nitrogen on the oxygen site near the interface of a-Al2O3 on a-In3GaZn2O8, z = 2.4 Å into a-In3GaZn2O8 (z = 0 at interface 1), bonding neighbors: 2 Ga, 1 Zn; HSE06 (remark: one site in one model; a metastable level; the glass itself may hold the carrier; includes a wider rearrangement of the stack; not converged with the cell's size; this method missed its lab check; includes rebonding); ε_vert(0→+1) − E_VBM(a-In3GaZn2O8) 0.05 eV; lattice relaxation energy following the vertical 0 → +1 transition 1.48 eV; configuration coordinate displacement ΔQ for the +1/0 transition 16.4 amu^½ Å
interstitial Cl near the interface of amorphous HfO2 on amorphous In3GaZn2O8, 0.3 Å into the amorphous In3GaZn2O8 from interface 2, bonded to 1 O + 1 Zn at charge +1, bonded to 2 Hf + 1 Zn at charge -1; HSE06 (remark: one site in one model; a metastable level; the glass itself may hold the carrier; includes a wider rearrangement of the stack; the defect moves or rebonds away from this site; not converged with the cell's size; this method missed its lab check; includes rebonding); ε_vert(0→-1) − E_VBM(a-In3GaZn2O8) 2.98 eV; lattice relaxation energy following the vertical 0 → -1 transition 2.14 eV; configuration coordinate displacement ΔQ for the 0/-1 transition 20.2 amu^½ Å